First-principles data

transition-state theory on optB88-vdW//r²SCAN+rVV10 run on Cu (111), bare, reaction RuO4 → RuO3* + O* at a full inhibitor layer of butylamine (bound by BuNH2 → C4H10N* + ½ H2; 6.1 per nm²), 1.48 nm² cell, gas at 10 Pa (remark: not checked against measurements; from a constrained structure, not a true saddle; the adsorbed precursor is ionized, so this holds only at about one per cell; the rate leaves out the wait in a deeper state, so may be far too fast; the top may be a constrained point on the way into the layer; with estimated vibrations) finished: log10 of the net rate per site in s⁻¹ at 150 °C, ignoring competing reactions = -11.1, log10 of the net rate per site in s⁻¹ at 250 °C, ignoring competing reactions = -8.9, log10 of the net rate per site in s⁻¹ at 350 °C, ignoring competing reactions = -7.3